Calculated properties

With r2SCAN, we obtain for BaSr3Pd2Ag6Ga8 in Fmm2 a mean interatomic distance between strontium and its 18 nearest neighbouring atoms of 3.529 angstrom.

With r2SCAN, we obtain for BaSr3Pt8Ge2Sb6 in Fmm2 a mean interatomic distance between strontium and its 18 nearest neighbouring atoms of 3.566 angstrom.